Simulation summary

| compound | symmetry | case | theory | remark | surface formation energy [J m⁻²] |
|---|---|---|---|---|---|
| WY2C2 | C2/c | (10-1) facet | r²SCAN | - | 1.47 |
| SiC2H3F3 | Pma2 | (010) surface | r²SCAN+rVV10 | - | 0.09 |
| BiCu3Al4O12 | Im-3 | (310) surface | r²SCAN | may be polar | 1.42 |
| AlFe3Ta2Sb | R3m | (01-18) facet, without spin polarization | r²SCAN | may be polar | 2.60 |
| NiW2P4 | R-3m | (01-18) facet, without spin polarization | r²SCAN | - | 1.57 |
| TaLi3Se4 | C2/c | (10-1) facet | r²SCAN+rVV10 | - | 0.37 |
| AlSc4N3 | P63/mmc | (10-12) facet | r²SCAN | - | 1.74 |
| Sn3HgMg2I12 | P-1 | (01-1) facet | r²SCAN | - | 0.08 |
| BiPbPt | F-43m | (100) facet | r²SCAN+rVV10 | - | 0.77 |
| TaHfCN | P63mc | (20-23) facet | r²SCAN | - | 2.75 |
| BaNd2Ir2H12Te | P21/m | (110) surface | r²SCAN | - | 0.34 |
| GaFe3Si2 | P6/mmm | (21-30) facet | r²SCAN | - | 2.06 |
| Sn4HfMg3I18 | P3 | (10-11) facet | r²SCAN | - | 0.09 |
| BaTiO3 | C2221 | (010) surface | r²SCAN | - | 0.86 |
| Ho2AlGe2 | Immm | (112) surface | r²SCAN | - | 1.20 |
| Be2CuCo | P4/mmm | (310) facet | r²SCAN | - | 2.61 |
| TiBa2O4 | P21/c | (100) facet | r²SCAN | - | 0.67 |
| SnTiRh2 | I4/mmm | (213) facet | r²SCAN | - | 1.69 |
| (CO2)(SO2F2) | P-421m | (113) surface | r²SCAN+rVV10 | - | 0.12 |
| SnTi4C3 | P63/mmc | (10-10) facet | r²SCAN | - | 1.98 |
| AlSi2C2N | Cmc21 | (150) facet | r²SCAN | - | 2.64 |
| InTe | R3m | (11-20) facet | r²SCAN+rVV10 | - | 0.62 |
| chalcopyrite ZnSiP2 | I-42d | (101) surface | r²SCAN | - | 1.05 |
| Ga3Cu3Te4Se2 | C2 | (501) facet | r²SCAN+rVV10 | - | 0.53 |